Calculations on Nb4Ni (#69) with PET-OMat-S (machine-learned potential) yield a Voigt–Reuss–Hill shear modulus of 47.09 GPa, a Hill Young's modulus EH of 129.6 GPa, a VRH Poisson's ratio of 0.377, a longitudinal sound speed in the polycrystalline material of 5.290 km s⁻¹, a transverse sound velocity vt of the polycrystalline aggregate of 2.354 km s⁻¹ and an elastic-constant Debye temperature TD of 308.6 K.
With DFT-PBEsol, we obtain for ordered PbSe0.8Te0.2 (#71) a Voigt–Reuss–Hill shear modulus of 28.79 GPa, a Hill Young's modulus EH of 72.79 GPa, a VRH Poisson's ratio of 0.264, a longitudinal sound speed in the polycrystalline material of 3.280 km s⁻¹ and a transverse sound velocity vt of the polycrystalline aggregate of 1.857 km s⁻¹.
Calculations on ordered Si0.5Ge0.5 (#51) with GFN1-xTB (tight binding) yield a total energy per atom referenced to the zinc-blende (B3) structure of -17.75 meV/atom.
With r2SCAN+rVV10, we obtain for La2NiPtSi2 (#7) an atomic volume of 21.1 Å3/atom.